Computed values

We ran HSE06-D3(BJ)//r2SCAN+rVV10 on MoCl5 adsorbed on a full inhibitor layer of octylphosphonic acid (bound by OctPO3H2 + NH2* → PC8H18O3* + NH3; 4.3 per nm²), less one molecule per cell, on amorphous Si3N4, surface groups: 4.3 NH2/nm² + 4.3 NH/nm² (in-plane cell area 1.16 nm²) (remark: not checked against measurements; one patch of a glass that a learned potential made; the reference layer relaxed to a lower form; the slab has a lower form) and found that its molecular adsorption energy (negative if bound) is -0.66 eV.
When tetrakis(dimethylamido)hafnium adsorbed on a full inhibitor layer of butyl(dimethylamino)dimethylsilane (bound by SiMe2(nBu)(NMe2) + H* → SiC6H15* + C2H7N; 2.1 per nm²), less one molecule per cell, on amorphous SiO2 with 4.1 OH per 100 Å² of surface (in-plane cell area 1.45 nm²) is calculated with HSE06-D3(BJ)//r2SCAN+rVV10 (remark: not checked against measurements; one patch of a glass that a learned potential made; the slab has a lower form), the molecular adsorption energy (negative if bound) is -1.20 eV.
We ran optB88-vdW//r2SCAN+rVV10 on HfCl4 adsorbed on a full inhibitor layer of C6H6 (bound by C6H6 → C6H6*; 2.5 per nm²) on bare Ru(0001) (1.57 nm² cell) (remark: not checked against measurements) and found that its molecular adsorption energy (negative if bound) is -0.60 eV.
When MoOF4 adsorbed on a full inhibitor layer of (dimethylamino)trimethylsilane (bound by SiMe3(NMe2) → SiC5H14N* + ½ H2; 2.0 per nm²), less one molecule per cell, on bare W(110) (1.48 nm² cell) is calculated with rev-vdW-DF2//r2SCAN+rVV10 (remark: not checked against measurements), the molecular adsorption energy (negative if bound) is -4.09 eV.